Computed values

r2SCAN meta-GGA run on Sc10CsTe12 [P2/m], species: Cs, start: crystal finished: relative mass loss Δm/m0 for full Cs removal = 6.3 %